DFT results

PET-OMat-S (machine-learned potential) gives LiScAuAl (F$\bar{4}$3m) a Voigt–Reuss–Hill shear modulus of 54.04 GPa, a modulus of elasticity (Hill average) of 135.5 GPa, a c$_{11}$ of 135.6 GPa, a c$_{12}$ of 69.73 GPa, a c$_{44}$ of 75.35 GPa and a Hill-averaged Poisson ratio of 0.254.